| formula | space group | case | functional | remark | enthalpy of formation [eV atom⁻¹] | experiment |
|---|---|---|---|---|---|---|
| zincblende mercury(II) telluride | - | - | PBE+D3(BJ) | - | -0.12 | formation enthalpy -32.2 kJ/mol (cubic, 298 K) |
| PtIrNi2Si4 | Pm, #6 | - | r2SCAN meta-GGA | doubtful: it includes the strain energy of another functional's geometry | -0.61 | - |
| 6R-TaSe2 | R3m | started as R3m (form 2) | PBE+D3(BJ) | - | -0.81 | - |
| scandium orthoaluminate | Cm, #8 | - | MACE-MPA-0+D3(BJ) (machine-learned potential) | - | -3.38 | - |
| In3AuP4 | Pmmm, #47 | - | GGA-PBEsol | - | 0.22 | - |
| MnFePdNi | P3m1, #156 | - | MACE-MPA-0 (machine-learned potential) | - | 0.07 | - |
| chalcopyrite CdSnP2 | I-42d | - | PET-OMat-S (machine-learned potential) | - | -0.11 | formation enthalpy -89.8 kJ/mol |
| ordered InSb0.5As0.5 | I212121, #24 | - | GGA-PBE | - | -0.17 | - |